First-principles data

hybrid DFT (HSE06) predicts that Ti2VAu (P42/mmc) has a formation energy of -0.23 eV atom⁻¹.